Calculated properties

When BaMg₂Se₃ (space group No. 36) is calculated with r2SCAN meta-GGA, the ΔE_f is -1.71 eV per atom.
We ran r2SCAN meta-GGA on LiPdCuGe (space group No. 216) and found that its atomic volume is 13.1 Å3/atom.
When RbK₃Nb₃SbO₁₂ (space group No. 8) is calculated with HSE06 hybrid DFT, the theoretical E_g (with SOC) is 3.55 eV.
We ran HSE06 hybrid DFT on Li4Cd3ZnP4 (space group P-43m) and found that its theoretical E_g is 1.65 eV.
When Ba₂CaWO₆ (space group No. 87) is calculated with DD-r²SCANH with spin-orbit coupling, the difference between the lowest direct and fundamental band gaps (E_dir − E_g) in DD-r2SCANH is 0.02 eV.
We ran isotropic Eliashberg theory in r²SCAN on LuRu2Si2 (space group I4/mmm) and found that its isotropic Migdal–Eliashberg critical temperature is 0.0 K.
When Mn₂SbI (space group No. 166) is calculated with r²SCAN+rVV10, the ΔE_f is -0.23 eV per atom.
When SrTl₂In₂ (space group No. 139) is calculated with r2SCAN meta-GGA, the ΔE_f is -0.30 eV per atom.
When NiAs-type BaO (space group No. 194) is calculated with an optimally tuned hybrid (PBE-based, with a spin-orbit correction), the theoretical energy difference ΔE_g between the smallest direct and fundamental band gaps using the optimally tuned (OT) hybrid is 0.00 eV.
We ran HSE06 hybrid DFT on CeNCl (space group No. 129) and found that its theoretical min. direct gap is 2.59 eV.
When Na6HSe2F (space group Fm-3m) is calculated with r²SCAN+rVV10, the ΔE_f is -1.40 eV per atom.
When RbBF₄ (space group No. 121) is calculated with r²SCAN, of the electrons alone, at long wavelengths, the double refraction is 0.013 and the refractive index is 1.315. When RbBF4 (Pnma) is measured, the refractive index is 1.333 (at 589 nm).